DFT results

At the PBEsol on HSE06 geometries level, Mn on Ga's site next to O on N's site in wurtzite GaN (space group P63mc) (charge 0, spin 5/2, about Cs symmetry, nucleus: Ga with 4 N at 1.92 to 1.96 Å, 3.17 Å from the atom with the most spin, mean of 2 alike) shows a ⁶⁹Ga nuclear quadrupole coupling eQV_zz/h of -8.40 MHz and a Voronoi spin population of the atom of 0.011 electrons.